First-principles data

Within r2SCAN meta-GGA, an O atom (bonded to 1 Ga and 2 Zn; to 2 Ga and 1 Zn without the defect; 3.58 Å from the defect) at an O vacancy holding one H (charge -1; as H on metal; the missing O was bonded to 2 Ga and 1 Zn; nearest metals Ga at 1.7 Å, Ga at 1.8 Å, Zn at 3.1 Å, Zn at 3.3 Å and In at 3.4 Å) in low-density a-InGaZnO4 (ρ = 5.24 g/cm³) (remark: not checked against measurements; a learned potential made the glass; metals trap two of the electrons, and in HSE06 such forms are almost never as stable as charge +1; without the cell's charged background, about 0.2 eV higher per unit of positive charge; with the core hole its sign may differ) is found to have an O 1s binding energy shift in the initial-state approximation, relative to the O mean in the pristine film of -0.25 eV and an initial-state O 1s core-level binding energy shift relative to the same atom in the defect-free structure of -0.23 eV.